| Compound | Case | Theory | Remark | Quadrupole coupling C_Q of ¹⁷O [MHz] |
|---|---|---|---|---|
| amorphous InGaZnO4 | O atom (bonded to 1 In, 1 Ga and 2 Zn; 3.47 Å from the defect) at interstitial H (charge -1; as a hydroxyl; nearest metals Zn at 2.5 Å, Zn at 2.6 Å, In at 2.6 Å, In at 2.8 Å and Ga at 2.9 Å) | LAK on r2SCAN geometries | such values missed their lab check; a learned potential made the glass; metals trap two of the electrons, and in HSE06 such forms are almost never as stable as charge +1; includes a lasting rearrangement of the glass | -2.42 |